crystal  case  functional  remark  result
amorphous phase of In-Ga-Zn-O with 4:2:3 cation stoichiometry  O vacancy (charge +1; the missing O was bonded to 4 In; nearest metals In at 2.2 Å, In at 2.3 Å, In at 2.4 Å, In at 2.5 Å and In at 3.2 Å)  LAK on r2SCAN geometries  not checked against measurements; a learned potential made the glass; it may ionize in a larger cell; this form is never the stable one in HSE06  standard deviation of the full EPR spectrum due to In, Ga and H hyperfine splittings 144.0 mT; standard deviation σ of the entire In, Ga and H hyperfine pattern in ESR after removing the nucleus with the largest contribution 79.8 mT; participation ratio P of the spin distribution (~170-atom cell, whole cell = 1) 0.156
an isolated pair of neutral Co and Zr atoms  lowest electronic state found, classical scattering by the repulsive part of the potential, by centre-of-mass energy  scalar-relativistic ωB97M-V  not checked against measurements  diffusion cross-section Q⁽¹⁾ at E = 100 eV 3.55 Å²; diffusion cross-section Q⁽¹⁾ at E = 300 eV 2.32 Å²; diffusion cross-section Q⁽¹⁾ at E = 1000 eV 1.35 Å²; diffusion cross-section Q⁽¹⁾ at E = 3000 eV 0.710 Å²
Si(001)-(2×1) with all other surface sites capped by Br  reaction SiH2Cl2(g) → SiH2Cl* + Cl* (dissociative adsorption) at the two atoms of one dimer (bare Si and bare Si), slab model with a 2.36 nm² lateral cell  transition-state theory on HSE06-D3(BJ)//r2SCAN+rVV10  r2SCAN+rVV10 missed its lab check on barriers  log10 of the reaction rate per free site in s⁻¹ from the gas at 1 Torr and 800 °C 4.2; log10 of the reaction rate per free site in s⁻¹ from the gas at 1 Torr and 1000 °C 3.8; log₁₀ of the first-order rate constant for reaction from the adsorbed state, in s⁻¹, at 400 °C 11.3; log₁₀ of the first-order rate constant for reaction from the adsorbed state, in s⁻¹, at 600 °C 11.5; log₁₀ of the first-order rate constant for reaction from the adsorbed state, in s⁻¹, at 800 °C 11.7; log₁₀ of the first-order rate constant for reaction from the adsorbed state, in s⁻¹, at 1000 °C 11.8
aqueous [Zn(C6H4O2)(OH)(H2O)]⁻  distorted tetrahedral, singlet, ligand bound by 2 phenolic O; ligand, in any protonation state: catecholate  ωB97M-V/SMD//B3LYP-D4 with no outer waters  -  Wiberg bond order from Zn to the ligand's phenolic O 0.17; Wiberg bond index (WBI) between Zn and the hydroxo ligand 0.26; Zn–OH2 Wiberg bond index 0.09